compound; case; theory; total spin population on the Al atoms [electrons]; total spin population on the N atoms [electrons]; total spin population on the O atoms [electrons]
theta-alumina; vacancy–nitrogen defect pair (V_Al–N_O), charge +3, spin 1/2, on the Al site with 4 O at a mean 1.77 Å and the O site with 3 Al at a mean 1.83 Å, about Cs symmetry; HSE; 0.02; 0.50; 0.48